Calculated properties

Calculations on a Si atom (bonded to 4 Si at 2.35 to 2.37 Å; 7.2 Å into the Si from the Si/SiO2 interface at the channel's lower face) in a stack of Al2O3/SiO2 on Si(001) with PBEsol ΔSCF on HSE06 geometries (remark: atoms' shifts narrowly missed their lab check; one small model of the interface; the frozen core made Si's shifts 12% too large in test molecules) yield a Si 2p BE shift (reference: mean Si⁰ peak position inside the Si layer) of 0.00 eV, a Si 2p BE shift due to initial-state effects, relative to the average BE inside the Si of 0.00 eV and a core-hole screening contribution to the Si 2p shift with respect to the average line inside the elemental silicon of 0.00 eV.
With HSE06 on r2SCAN geometries, we obtain for an O atom (bonded to 2 In, 1 Ga and 1 Zn; 3.23 Å from the defect) at an O vacancy holding one H (charge +1; as H on metal; the missing O was bonded to 3 Ga and 1 Zn; nearest metals Ga at 2.1 Å, Zn at 2.2 Å, Ga at 2.4 Å, Ga at 2.5 Å and Ga at 3.1 Å) in low-density amorphous InGaZnO₄ (5.53 g/cm³) (remark: such values missed their lab check; a learned potential made the glass; the structure isn't a minimum in HSE06) a nuclear quadrupole coupling constant C_Q of ¹⁷O of 3.72 MHz.
With optB88-vdW//rev-vdW-DF2, we obtain for the dissociation of adsorbed CH₂CHCO into adsorbed CHCHCO and H on Co(0001) (remark: the same calculation in rev-vdW-DF2 missed its lab check) an energy barrier for the surface reaction from the adsorbed initial state of 0.45 eV.
Calculations on the splitting of a free SOCl molecule into neutral SO and Cl fragments with B2GP-PLYP-D3(BJ)//ωB97X-D3(BJ) (remark: not checked against measurements) yield a bond strength (BDE, 0 K) of 2.21 eV.
Calculations on Al interstitial in a-CaMgSi₂O₆ (most stable site in each amorphous cell, cell-averaged) with r²SCAN (remark: not checked against measurements; a learned potential made the glass) yield a trap level E_t − E_v (3+/+) of 2.99 eV.
Calculations on a 5-layer stack of WS2 in AbA CaC AcA CaC AcA stacking (sites lettered from the bottom, anions in capitals) with HSE06 on r2SCAN+rVV10 geometries (remark: not checked against measurements) yield a VBM at Γ relative to the vacuum level above of -5.532 eV, a fraction of the VBM probability density in layer 1 from the bottom of 8 %, a fraction of the VBM probability density in layer 2 from the bottom of 29 %, a fraction of the VBM probability density in layer 3 from the bottom of 36 %, a fraction of the VBM probability density in layer 4 from the bottom of 22 % and a fraction of the VBM probability density in layer 5 from the bottom of 5 %.
Calculations on a missing Ta atom in amorphous Ta₃₉Al₁₄N₄₇ (averaged over the different sites) with r²SCAN (remark: not checked against measurements; a learned potential made the glass; sites were chosen for an easy hop of the host's atom) yield a vacancy-mediated migration barrier of an adjacent Ta atom into the empty site of 1.46 eV.
Calculations on trimethylaluminium adsorbed on amorphous Al₂O₃ with 7.2×10¹⁴ OH/cm² (surface cell area 1.11 nm², p = 10 Pa) with transition-state theory on rev-vdW-DF2//r2SCAN+rVV10 (remark: not checked against measurements; includes a surface proton's move; one patch of a glass that a learned potential made; the slab has a lower form) yield a log10 θ_eq of the intact molecule at 250 °C, neglecting reactions of -0.4.
Calculations on a Zn atom (bonded to 4 O; 2.41 Å from the defect) at interstitial H (charge -1; as a hydroxyl; nearest metals Zn at 2.4 Å, Zn at 2.4 Å, Zn at 2.4 Å, Ga at 2.9 Å and Zn at 2.9 Å) in amorphous Ga-Zn oxide (Ga:Zn = 1:5) with LAK on r2SCAN geometries (remark: such values missed their lab check; a learned potential made the glass; metals trap two of the electrons, and in HSE06 such forms are almost never as stable as charge +1; the sign means little, as η is near 1) yield a nuclear quadrupole coupling constant C_Q of ⁶⁷Zn of -24.9 MHz.
Calculations on the gas-phase dissociative ionization e⁻ + Rh(allyl)(CO)2 → Rh(allyl)(CO)⁺ + CO + 2 e⁻ with ωB97M-V//ωB97X-D3(BJ) (remark: not checked against measurements; far from the other functionals) yield a thermochemical threshold at 0 K of 9.04 eV.
With r2SCAN on r2SCAN+rVV10 geometries, we obtain for the reaction Si-C + H2 → Si-H + H-C of one molecule with one Si-C bond in OSG network (SiCOH) of composition Si₃₂C₁₆O₄₈H₃₂ whose bridging units are 25% CH₂ (site selected as typical, Si–C distance 1.87 Å, first shell of 1 O and 3 C for the attacked Si, 2 H and 2 Si for the leaving C, Si–C–neighbor angles 109°, 110°, 116°) (remark: barely checked against measurements; the glass is a bond-switching model; other bonds change too; probably about 0.2 eV too low, to judge by coupled cluster on molecules) a relative TS energy ΔE_TS (w.r.t. the gas-phase reactant and guest-free glass) of 3.15 eV and an E_a (from the molecule's lowest state next to the bond) of 3.15 eV.
Calculations on a single gas-phase pair of neutral Br and Mo atoms (lowest potential curve found, separated-atom asymptote set to zero) with scalar-relativistic Hartree-Fock (remark: not checked against measurements) yield an interaction energy at a separation of 1.3 Å of 55.23 eV, an interaction energy at a separation of 1.4 Å of 36.68 eV, an interaction energy at a separation of 1.5 Å of 24.21 eV, an interaction energy at a separation of 1.6 Å of 15.63 eV, an interaction energy at a separation of 1.8 Å of 5.568 eV and an interaction energy at a separation of 2 Å of 0.806 eV.
Calculations on Al-terminated L12 Al3Sc(100) roughened by a half-monolayer strip of its own atoms between two straight steps (step spacing ≈ 12.3 Å, surface cell area 100 Å²) with r2SCAN + Boltzmann transport (remark: this method missed its lab check on pure metals) yield a 1 - p (0 for a specular surface) of 0.542, a surface-scattering contribution to the resistivity–thickness product per surface, thick-film limit, averaged over current directions of 14.53 μΩ cm nm, a size-effect resistivity increase × thickness for one surface (thick film, J ∥ [010], J ∥ steps) of 8.54 μΩ cm nm and a Δρ·d per surface (thick-film limit, current along [001], across the steps) of 20.56 μΩ cm nm.
With HSE06 on r2SCAN geometries, we obtain for a Ga atom (bonded to 4 O; 2.69 Å from the defect) at interstitial H (charge -1; as H on metal; nearest metals In at 1.9 Å, In at 2.0 Å, In at 2.4 Å, Ga at 2.7 Å and Ga at 3.2 Å) in amorphous In-Ga oxide (In:Ga = 2:1) (remark: such values missed their lab check; a learned potential made the glass; usually not the lowest form at this charge) a gallium-71 quadrupolar coupling C_Q of 22.2 MHz.
With r²SCAN, we obtain for Si-for-Ta substitution in amorphous Ta₅₀C₂₅N₂₅ (averaged over the different sites) (remark: a learned potential made the glass) a Bader charge on the Si atom of 1.74 e, a Bader volume of Si of 8.6 Å^3, a Si magmom of 0.0 μ_B and a distance from Si to its nearest neighbor of 1.83 angstrom.
Calculations on the reaction [C2H3O2]* + Ru(EtCp)(dmpd) → dmpd* + [C2H3O2]Ru(EtCp) (Ru(EtCp)(dmpd) = (2,4-dimethylpentadienyl)(ethylcyclopentadienyl)ruthenium) at a full inhibitor layer of acetic acid (bound by AcOH + NH2* → C2H3O2* + NH3; 4.3 per nm²), less one molecule per cell, on a-Si₃N₄ slab terminated by NH₂ (4.3 nm⁻²) and NH (4.3 nm⁻²) (surface cell area 1.16 nm², p = 10 Pa) with transition-state theory on r2SCAN+rVV10 (remark: not checked against measurements; from a constrained structure, not a true saddle; its edge-sharing tetrahedra may be unusually reactive; one patch of a glass that a learned potential made; the final products' energy is unknown; the slab has a lower form; with estimated vibrations) yield a log10 of the site-normalized net reaction rate in s⁻¹ at 150 °C, with competing channels neglected of -49.2, a log10 of the site-normalized net reaction rate in s⁻¹ at 250 °C, with competing channels neglected of -40.0 and a log10 of the site-normalized net reaction rate in s⁻¹ at 350 °C, with competing channels neglected of -33.6.